## SrScP, film with its surfaces parallel to the (100) planes, thickness ≈ 10 Å, indices referred to the ordered cell, Sn substituted for the outermost Sc
HSE12s+SOC results
vacuum work function: 3.21 eV

## Cs₃BAs₂ (space group #15), (1 1 0)-oriented surface, film thickness 6.7 Å
PET-MAD-S 1.6 (machine-learned potential) results
specific surface energy: 0.20 J/m^2

## Ca5Ag (space group P4/mmm)
HSE06 results
remark: doubtful: it includes the strain energy of another functional's geometry
E_f: -0.08 eV atom⁻¹

## MgCo (space group Fd-3m), neutral Co interstitial, 24-atom cell
r2SCAN results
density of electronic states g(E) within roughly 0.4 eV on either side of the Fermi level: 0.784 states/eV per atom
near-E_F spin polarization: -54.78 %
total spin magnetic moment of the cell: 19.56 μB
maximum spin magnetic moment on a single atom: 1.946 μB

## NaHgPbSb (space group #216), bismuth substituting for antimony (Bi_Sb), 1/8 substitution
HSE06 results
substitution energy E_sub: -0.06 eV

## LaSF (space group #194), neutral fluorine-site vacancy (V_F), 24-atom host supercell
r2SCAN results
total spin magnetic moment of the cell: 0.926 μB
maximum spin magnetic moment on a single atom: 0.044 μB

## SrMgAg₅, film with its surfaces parallel to the (100) planes, film thickness ~7 Å
MVS results
vacuum work function: 3.85 eV

## Mg₂Ni₄C (space group #141), (0 0 1)-oriented surface, film thickness 5.6 Å
BEEF-vdW results
vacuum work function: 4.24 eV

## D024 TiPt3 (space group P63/mmc), Sr substituting for Ti (site 2 of 2), 1 in 12
HSEsol results
density of electronic states g(E) within roughly 0.4 eV on either side of the Fermi level: 0.327 states/eV per atom

## Sc3Ga (space group Pm-3m)
PBEsol results
ν_VRH: 0.253

## Rb₂NaIrBr₆ (space group #164), (101̄0)-oriented surface, film thickness 19.1 Å
r2SCAN results
VBM depth below vacuum: 5.15 eV

## V₄AgTe₈ (space group #216), (0 0 1)-oriented surface, film thickness 16.3 Å
LDA results
net spin moment: 0.46 Bohr magnetons per atom

## ordered HgS₀.₄Se₀.₄Te₀.₂ (space group #119), (1 0 0)-oriented surface, film thickness 6.5 Å
r2SCAN results
electron affinity: 4.56 eV

## ordered Cd₀.₅Zn₀.₅S₀.₅Se₀.₅ (space group #6), bismuth substituting for sulfur (Bi_S) (site 1 of 4), Bi doping level: 12.5%
PBEsol results
remark: doubtful: the moment doesn't fit the electron count, so bands are partly filled on this k-mesh
calculated HOMO-LUMO gap: 0.000 eV

## HgZn₂S₃ (space group #25)
PBEsol results
E_f: -0.60 eV atom⁻¹

## ScAgZn₂ (space group #225), neutral antisite scandium on the silver sublattice (Sc_Ag), pure-element reservoirs, 32-atom supercell
LDA results
remark: doubtful: it includes the strain energy of another functional's geometry
formation enthalpy: -0.03 eV

## VNb2TaO8 (space group Imm2), (010) surface, 10.2 Å film
r2SCAN results
remark: not the ground state
net spin moment: 0.24 Bohr magnetons per atom

## ordered Cs₀.₅Rb₀.₅MnBr₃ (space group #187)
r2SCAN results
remark: not the ground state
cell volume per atom: 32.6 Å³/atom

## NbVO₅ (space group #62), magnesium substituting for vanadium (Mg_V), 1/4 substitution
r2SCAN+rVV10 results
calculated width of the largest electronic gap close to E_F: 1.650 eV
calculated HOMO-LUMO gap: 0.195 eV

## UBi2O6 (space group P-3m1), (11-20) surface, 3.9 Å film
PBEsol+U results
electron affinity: 3.48 eV

## Na3BrI2 (space group I4/mmm), (110) surface, 6.3 Å film
BLYP results
VBM depth below vacuum: 6.00 eV

## Sr₂SnI₆ (space group #12), 2D sheet, number of layers: 1
SevenNet-l3i5+D3(BJ) (machine-learned potential) results
cleaving energy: 0.18 J/m^2

## Nb₄N₅ (space group #87), (1 1 0)-oriented surface, film thickness 14.5 Å
LDA results
calculated energy gap: 0.00 eV

## Sc₅Ir₄Pd (space group #123), (1 1 0)-oriented surface, film thickness 8.9 Å
BEEF-vdW results
vacuum work function: 4.21 eV